crystal & space group & case & method & remark & result \\
\hline
K3CuC4N4 & R3c & neutral N vacancy (site 1 of 2), 24-atom cell & PBEsol+SOC & - & net spin magnetization integrated over the cell 3 Bohr magnetons; largest local magnetic moment (spin contribution) 1.102 Bohr magnetons; maximum absolute site-resolved orbital moment m$_{orb}$ 0.004 Bohr magnetons \\
MoPtPdNi & P4mm & (110) surface, 5.7 Å film & HISS+SOC & - & density of electronic states g(E) within roughly 0.2 eV on either side of the Fermi level 0.503 states/eV per atom \\
MnNiCd$_6$ & P4/mmm & - & PET-OMat-S (machine-learned potential) & - & formation energy 0.11 eV atom⁻¹ \\
TiVO4 & - & (110) film, about 14 Å thick ({112} on the underlying tetragonal axes) & DFT-HSE06 & - & ionisation energy 5.68 eV \\
MnIr8 & I4/mmm & Ni substituting for Ir (next to 10 Ir and 2 Mn), 1 in 24 & PBEsol+DMFT & - & highest long-lived on-site d-electron moment in the paramagnetic (PM) phase 1.297 Bohr magnetons; instantaneous d-shell moment (maximum over sites) 2.435 Bohr magnetons \\
Ti$_2$Co$_3$NiSiGe$_3$ & P1 & - & DFT-HSE06 & - & density of electronic states g(E) within roughly 0.4 eV on either side of the Fermi level 0.429 states/eV per atom; ΔE$_{mix}$ vs. C222 Ti$_2$Co$_3$NiSi$_4$ and C222 Ti$_2$Co$_3$NiGe$_4$ 1.064 meV atom⁻¹ \\
Ca$_2$Cu$_4$AlGe$_3$ & P-4m2 & neutral copper monovacancy (site 3 of 3), 30-atom cell, from the pure elements & DFT-r2SCAN & - & formation energy E$_f$ 0.99 eV \\
ordered Cd$_{0.4}$Hg$_{0.2}$Zn$_{0.4}$Se & R3m & - & r2SCAN+D4 & - & average electron effective mass 0.07 m0 \\
AlPS$_3$Se & P1 & sulfur-site chlorine (site 2 of 3), 1 in 18 & DFT-r2SCAN & - & substitutional energy 0.06 eV \\
MgNiP & P4/nmm & - & DFT-r2SCAN & - & density of electronic states g(E) within roughly 0.2 eV on either side of the Fermi level 0.505 states/eV per atom \\
thiodithiazyl dichloride & - & sulfur-site bromine (site 3 of 3) in a sheet, 1 in 15 & r2SCAN+D4 & doubtful & electron affinity (EA) 5.09 eV \\
Fe7Co & Fmmm & (110) surface, 5.9 Å film & EAM (force field) & - & surface energy γ 1.36 J/m² \\
Tl$_2$CuAsO$_4$ & P2$_1$ & arsenic-site silicon, 1 in 4 & GW (G₀W₀@HSE06) & - & computed width of the largest electronic gap close to E$_F$ 3.506 eV; computed HOMO-LUMO gap 3.506 eV \\
CaZnSn & F-43m & - & optB88-vdW & - & density of electronic states g(E) within roughly 0.2 eV on either side of the Fermi level 0.133 states/eV per atom \\
LaCr$_2$P$_2$(101) surface & I4/mmm & 7.1 Å film & rev-vdW-DF2 & - & density of electronic states g(E) within roughly 0.2 eV on either side of the Fermi level 0.798 states/eV per atom; spin polarization near the Fermi level -0.66 %; largest local magnetic moment (spin contribution) 2.627 Bohr magnetons \\
Fe$_3$PtPdNi$_3$ & P4mm & palladium-site silver, 1 in 4 & SOGGA11 & doubtful: it includes the strain energy of another functional's geometry & substitutional energy 1.07 eV \\
Fe2Pd5 & C2/c & (001) surface, 10.5 Å film & DFT-HSE06 & - & work function φ 4.53 eV \\
Ti$_2$Se$_3$ & P2$_1$/m & - & DFT-PBEsol & - & density of electronic states g(E) within roughly 0.2 eV on either side of the Fermi level 0.647 states/eV per atom; Hill-averaged shear modulus G$_H$ 39.72 GPa; Hill-averaged Young's modulus 99.54 GPa; Poisson's ratio from the Hill-averaged bulk and shear moduli 0.253; longitudinal wave speed c$_L$ in a polycrystal 4.598 km/s; polycrystalline shear wave velocity 2.643 km/s \\
AuCu$_2$NiSn$_2$ & C2/m & - & DFT-HSE06 & - & computed bandgap energy 0.00 eV \\
Pd$_4$NiIn$_5$(110) surface & P4/mmm & 4.5 Å film & r2SCAN+rVV10 & - & surface energy γ 1.17 J/m² \\
K$_2$Li$_2$SnTe$_4$ & Fmm2 & - & DFT-PBEsol & - & polycrystalline shear wave velocity 1.578 km/s; Debye temperature from elastic wave velocities 166.7 K \\
ordered Sc$_{0.5}$Al$_{0.5}$N & Pm & neutral nitrogen monovacancy (site 5 of 8), 32-atom cell, from the pure elements & r2SCAN+rVV10 & doubtful: it includes the strain energy of another functional's geometry & formation energy E$_f$ 5.84 eV \\
L21 Co$_2$FeAl & - & cobalt-site zinc, 1 in 16 & SevenNet-0 (machine-learned potential) & - & substitutional energy 0.96 eV \\
SrI2 & Pbca & Cl substituting for I (3-fold site), 1 in 16 & DFT-HSE06 & - & computed width of the largest electronic gap close to E$_F$ 4.730 eV; computed HOMO-LUMO gap 4.730 eV \\